## orthorhombic Zr₄Cu₃Ga in Pmm2
r²SCAN results
electrons per atom (filled shells, Zr 4d): 3.1
band centre from the Fermi level (filled shells, Zr 4d): -1.73 eV
electrons per atom (filled shells, Cu 3d): 9.6
band centre from the Fermi level (filled shells, Cu 3d): -3.55 eV
electrons per atom (filled shells, Ga 4s): 1.2
band centre from the Fermi level (filled shells, Ga 4s): -6.69 eV

## monoclinic ZnTa₂(P₂O₇)₃ in P2₁/c
r²SCAN results
mean Bader basin volume (Zn): 8.4 Å³
mean Bader basin volume (Ta): 8.9 Å³
mean Bader basin volume (P): 2.8 Å³
mean Bader basin volume (O): 16.3 Å³

## rhombohedral Y₈Ge₃Te₄Se in R3̄m
r2SCAN+rVV10 results
interband ε2 (3 eV): 7.2
interband ε2 (5 eV): 9.9

## monoclinic NiPtBi₄ in P2₁/c
r2SCAN+rVV10 results
nearest neighbours (Ni–Bi): 2.65 Å
nearest neighbours (Pt–Bi): 2.77 Å

## cubic TiCoRhSi in F4̄3m
r²SCAN results
reflectance (450 nm): 51 %
reflectance (550 nm): 48 %
reflectance (633 nm): 47 %
reflectance (650 nm): 47 %

## monoclinic Tl₄Si₅O₁₂ in C2/c
r²SCAN results
energy above hull: 0.0 meV/atom
cohesive energy: 5.55 eV/atom
density: 5.39 g/cm³
formation energy with spin-orbit coupling: -2.390 eV/atom

## Pt7InSn2Bi2 in I4/mmm
r²SCAN results
interband ε2 (3 eV): 11
interband ε2 (5 eV): 6.3

## orthorhombic Zr₆Rh₅Ir in Immm
r²SCAN results
states at the Fermi level: 0.80 per eV per atom

## trigonal CdScNpO₆ in P3̄1c
r²SCAN results
electron density of states mass: 29 m_e
effective density of conduction states at 300 K: 3.9e+21 per cm³
distance to the next conduction band: 0.00 eV
hole mass: 2.3 m_e
hole density of states mass: 5.9 m_e
effective density of valence states at 300 K: 3.6e+20 per cm³

## CoRh5Ir2 in I4/mmm
r²SCAN results
mean Bader basin volume (Co): 10.3 Å³
mean Bader basin volume (Rh): 13.8 Å³
mean Bader basin volume (Ir): 14.7 Å³

## monoclinic CoV₂F₉ in C2
r2SCAN+U results
magnetisation: 0.41 T
spin polarisation at Fermi level: 100 %

## rhombohedral Rb₂Mg(CO₃)₂ in R3̄m
r²SCAN results
hole mass (in the ab plane): 1.5 m_e

## ScAgInSn in Pmmm
r²SCAN results
states at Fermi level with spin-orbit coupling: 0.32 per eV per atom

## Pu4Cl5F4 in I4/m
r2SCAN+U results
plasma frequency: 0.55 eV
rms Fermi velocity: 0.48 ×10⁵ m/s
resistivity times mean free path: 86.3 ×10⁻¹⁶ Ω m²
lowest plasma frequency: 0.39 eV
highest plasma frequency: 0.78 eV
resistivity times mean free path along best axis: 42.5 ×10⁻¹⁶ Ω m²

## orthorhombic Sc₂CuAl in Amm2
r²SCAN results
quadrupole coupling size (Al): 10.6 MHz
highest NQR line (Al): 3.18 MHz

## K2CoCr4O14·2H2O in P-1
r2SCAN+U results
site moments (Co): 2.60 μB